DFT results

Formula  Space group  Case  experiment  Functional  Remark  Theoretical band-gap energy [eV]
PdSiTe  F-43m  -  -  PBEsol+SOC  -  0.00
HfAgZn4  P4/mmm  -  -  PBEsol  -  0.00
BaSrHgP2  Cmc21  -  -  PBEsol+D3(BJ)  -  0.53
CaCu2Zn2B  P4/mmm  -  -  AM05  -  0.00
FeGaPb  F-43m  -  -  HSEsol  not the ground state  0.00
GaAl2BP4  R3m  under biaxial strain of +1.2% in the (0001) plane  -  M05-2X  -  3.92
Sr4CaCdO6  C2/m  -  -  LDA  -  2.92
LuBiO4  C2/c  on the lattice of ScBiO4  -  MS2  -  1.17
Ti2Pt2PbSi  R3m  using the Ti2Pt2GeSi cell parameters  -  revTPSS  -  0.86
ordered LiBa0.5Ca0.5As  P-3m1  -  -  LDA  -  0.42
InSnF5  Immm  +1.5% biaxial strain in the (001) plane  -  DD-RSH-CAM  -  5.03
ordered Hf0.5Zr0.5IrAs  P-4m2  -  -  revPBE0  -  1.31
TiRhCu2Al8  P422  -  -  r2SCAN+D3(BJ)-ATM  -  0.00
FeGa2Si  P63/mmc  using the FeAl2Si cell parameters  -  HSE06  -  0.00
Sc3CuGa2AlGe2  Amm2  -  -  LDA  -  0.00
YPdAs  F-43m  -  -  evGW0@r2SCAN  -  0.70
chalcostibite copper antimony disulfide  Pnma  +3.6% uniaxial strain parallel to [100]  CuSbS2 (Pnma): optical gap = 1.5 eV (surface oxidised to antimony oxide, optical measurements)  WC  -  0.72
high-pressure delta-vanadium pentoxide  -  -  V2O5 (Pmmn): band gap = 2.2 eV (indirect)  evGW0@PBEsol  -  3.10
Ca2SnSe4  Pbam  -  -  r²SCAN  -  0.46
Cu3WAs2  P-4m2  on the lattice of CrCu3As2  -  HSE06  -  0.00
LiBa2AgAs2  P-6m2  using the LiBa2AgP2 cell parameters  -  HSE06  -  0.97
In2BP3  I-4m2  -1% biaxial strain in the (001) plane  -  r²SCAN  -  0.56
SrGa4  I4/mmm  -  -  r²SCAN  -  0.00
Ca3Y  Pm-3m  -  -  HSE06  -  0.00